Calculations on perovskite CaTiO3 ((110) film at 0% biaxial strain, space group P-1, pseudocubic axes a ≤ b, single domain at 0 K and fixed strain) with r2SCAN+rVV10 with PBEsol's Born charges and ε∞ (remark: this method missed its lab check; functionals disagree over twofold along one direction; r2SCAN+rVV10 overestimates undoped CaTiO3's permittivity) yield a minimum principal static relative permittivity of 287, a middle eigenvalue of the static dielectric tensor of 401 and a static relative permittivity εr (maximum principal value) of 650.

With RPBE on rescaled rev-vdW-DF2 geometries, we obtain for one Ru atom filling a single Si vacancy in the top atomic layer of the Si-terminated (111) facet of CoSi2 (Ru does not stay on-site when relaxed) (remark: the same calculation in rev-vdW-DF2 missed its lab check on pure metals; the thin clean slab is slightly more stable with its upper planes slid) a substitution energy of Ru for Si relative to bulk Ru and bulk Si of 0.02 eV and a solute segregation energy (zero at the corresponding site 6.1 Å deep, negative where this site is more stable) of -0.29 eV.

With ωB97M-V//ωB97X-D3(BJ), we obtain for Cl⁻ production by DEA to gas-phase ZrCl2 with ZrCl as the neutral fragment (remark: not checked against measurements; a ground state's spin is unsure) an Eth (thermochemical, 0 K) of 1.77 eV.

Calculations on an O atom (neighbours Ga at 1.86 Å (which has 4 O), In at 2.10 Å (5 O), In at 2.27 Å (6 O); 2.73 Å from the defect) at an O vacancy (charge +2; the missing O was bonded to 1 In, 1 Ga and 2 Zn; nearest metals Zn at 2.0 Å, Zn at 2.3 Å, In at 2.6 Å, Ga at 2.9 Å and Ga at 3.2 Å) in In-Ga-Zn oxide (amorphous, 5:1:3 metal atomic ratio) with HSE06 ΔSCF on r2SCAN geometries (remark: not checked against measurements; a learned potential made the glass; includes a lasting rearrangement of the glass; without the cell's charged background, about 0.2 eV higher per unit of positive charge) yield an O 1s binding energy relative to the average for oxygen in the defect-free film of -0.16 eV.